InGaZnO4 in a low-density amorphous state at 5.24 g/cm³, In atom (bonded to 5 O at 2.08 to 2.19 Å), pristine, quenched model 6 by HSE06 on r2SCAN geometries (remark: such values missed their lab check, which had only other elements; a learned potential made the glass; the sign means little, as η is near 1) → ¹¹⁵In quadrupole coupling C_Q (eQV_zz/h) -247 MHz
reaction N2H4* → 2 NH2* on Ru(0001) precovered with 1.9 (EtCp) per nm², A = 1.59 nm² by harmonic transition-state theory on rev-vdW-DF2 (remark: this method missed its lab check on clean surfaces' barriers; any barrier to entering the layer is left out) → log10(reaction probability per collision from the gas) at 300 °C, site blocking by the layer ignored 0.0
α-quartz SiO2 in P3221, Hg on Si's site, net spin 0 μB at charge 0 and 1 μB at charge -1, in a metastable form at charge 0 by DFT (r2SCAN) (remark: a lower electronic state was found; such values missed their lab check) → reorganization energy in charge state 0, from the optimized geometry of charge state -1 0.76 eV, reorganization energy in charge state -1, from the optimized geometry of charge state 0 1.26 eV
monoclinic hafnium dioxide in #14, N_O–Mg_Hf center, charge +2, spin 1/2, on the O site with 3 Hf at a mean 2.08 Å, about C1 symmetry, nucleus: O with 1 N at 1.31 Å and 2 Hf at 2.15 to 2.44 Å, 1.31 Å from the atom with the most spin by hybrid DFT (HSE06) → isotropic hyperfine parameter a for ¹⁷O -21.7 MHz, anisotropic part b of the ¹⁷O hyperfine interaction (A∥ = a_iso + 2b) -36.6 MHz, electric quadrupole interaction constant eQV_zz/h of O-17 -11.6 MHz, ηQ 0.60, net spin within the atom's Voronoi cell 0.204 electrons, l = 0 projected spin population in the atom's PAW sphere 0.004 electrons